Simulation summary

SevenNet-0 (machine-learned potential) gives ThNiSi [#109] an energy of formation of -0.85 eV per atom.

r2SCAN predicts that the (001) Y4Ge2N surface [#139] (22.6 Å film) has a density of states within about 0.2 eV of the Fermi level of 0.699 states/eV per atom.